Computed values

Compound	Method	Shear modulus [GPa]	Young's modulus [GPa]
C15 Pd2Ca	r2SCAN	40	106